First-principles data

DFT (PBEsol) gives the Pd_Sn defect in copper zinc tin sulfide (Cu2ZnSnS4) [I-42m, #121] (1 in every 4 substituted) a substitution energy of 1.41 eV.